Calculated properties

Fe6Ga (space group R-3m), (0001) surface, 11.4 Å film; HSE06 (remark: doubtful: the cells may be in different spin or electronic states, so their differences needn't come from the stated change); electronic DOS in a window of about ±0.2 eV centered on the Fermi energy: 0.291 states/eV per atom; spin polarisation near the Fermi level: -20.76 %; highest spin moment of any atom: 3.377 μB